Q: What does r²SCAN give for MgCd3Zn3Te7 in R3m, No. 160?
A: The lowest ω_opt(Γ) (< 0 if imaginary) is 18.50 cm-1.

Task: estimate the r²SCAN result for W2IrRu in I4/mmm, No. 139.
Answer: lowest ω_opt(Γ) (< 0 if imaginary) 127.8 cm-1

Task: estimate the MACE-MPA-0+D3(BJ) (machine-learned potential) result for Ba3GeSe5 in I4/mcm, No. 140.
Answer: lowest ω_opt(Γ) (< 0 if imaginary) 29.66 cm-1

Q: What does HSE06 give for CoPdNi4 in F-43m, No. 216 (remark: doubtful: the run may have ended in a false, metastable or unconverged electronic or spin state)?
A: The lowest ω_opt(Γ) (< 0 if imaginary) is -331.8 cm-1.

Q: What does HSE06+D3(BJ) give for MgTe in R-3m (-0.5% biaxial strain in the (0001) plane)?
A: The lowest ω_opt(Γ) (< 0 if imaginary) is 65.44 cm-1.

Task: estimate the HSE06 result for LaY4Au in P4/mmm, No. 123 (remark: doubtful: it relaxed to a cell whose proportions differ from the given one's by over 8%).
Answer: lowest ω_opt(Γ) (< 0 if imaginary) 40.38 cm-1

Task: estimate the SOGGA result for Li2AgZn in P4/mmm, No. 123 (external pressure of 6 GPa).
Answer: lowest ω_opt(Γ) (< 0 if imaginary) 123.9 cm-1

Q: What does MACE-MPA-0+D3(BJ) (machine-learned potential) give for Bi2Se2IBr in Pm, No. 6 (+2.4% strain along [001], no Poisson relaxation)?
A: The lowest ω_opt(Γ) (< 0 if imaginary) is 36.96 cm-1.

Q: What does PBEsol give for strontium metaplumbate (SrPbO3) in R-3, No. 148?
A: The lowest ω_opt(Γ) (< 0 if imaginary) is 98.08 cm-1, the mean clamped-ion dielectric constant is 4.801, the mean long-wavelength refractive index is 2.191 and the ne − no is -0.209.

Task: estimate the PBEsol result for beta-lead(IV) oxide (uniaxial [100] strain of -0.75%).
Answer: lowest ω_opt(Γ) (< 0 if imaginary) -27.51 cm-1

Q: What does LDA give for CsMgBiBr6 in P312, No. 149?
A: The lowest ω_opt(Γ) (< 0 if imaginary) is 19.66 cm-1.

Task: estimate the PBEsol result for LaCu2GeSi in I4mm, No. 107.
Answer: lowest ω_opt(Γ) (< 0 if imaginary) 75.28 cm-1, phonon-limited in-plane resistivity ρab at room temperature 13.68 μΩ·cm, c-axis ρe-ph at room temperature 12.53 μΩ·cm, electron-phonon coupling strength λ 0.293 and electronic MFP λe (T = 300 K) 12.57 nm

Q: What does PET-OMat-S (machine-learned potential) give for AuCu2In in I-4m2?
A: The lowest ω_opt(Γ) (< 0 if imaginary) is 90.83 cm-1.

Q: What does PET-OMat-S (machine-learned potential) give for BeZn2PbTe4 in P-42m, No. 111?
A: The lowest ω_opt(Γ) (< 0 if imaginary) is 37.08 cm-1.

Task: estimate the r²SCAN result for calcium pyrovanadate (Ca2V2O7) in P-1, No. 2 (uniaxial [010] strain of +1.5%).
Answer: lowest ω_opt(Γ) (< 0 if imaginary) 66.68 cm-1, mean clamped-ion dielectric constant 3.752 and mean long-wavelength refractive index 1.937

Task: estimate the HSE06 result for Ca2AuBi in Fm-3m, No. 225.
Answer: lowest ω_opt(Γ) (< 0 if imaginary) 37.63 cm-1